DFT results

formula; system; functional; remark; result
(CH3)2NNH2 adsorbed on the (0001) surface of Ru precovered with 1.9 chd per nm²; 1.59 nm² cell, chd: 1,3-cyclohexadiene; rev-vdW-DF2; -; "net Bader charge of the adsorbate 0.13 e; adsorption-induced work function change -0.38 eV; maximum harmonic vibrational wavenumber of the adsorbate 3319 cm-1"
bilayer of MoSiGeN4 (N-Si-N-Mo-N-Ge-N from the bottom) on MoSiGeN4 (N-Ge-N-Mo-N-Si-N from the bottom) in AbBcBbA BaAcAaB stacking; sites lettered from the bottom, anions in capitals; rev-vdW-DF2; not checked against measurements; "VBM relative to the vacuum level above -5.902 eV; conduction band minimum relative to the top vacuum level -4.588 eV"